Computed values

C14H6K2O18Tb2 in P-1 was studied in r2SCAN+rVV10, where its effective hole mass along a direction 2° from the a axis equals 3.4 m_0 and its hole effective mass m_h* at 15° from [010] equals 17 m_0.
AuCr2HS4 in P-6m2, #187 was studied in r²SCAN, where its hole effective mass in the ab plane equals 1.4 m_0 and its effective mass of holes in the c direction equals 1.3 m_0.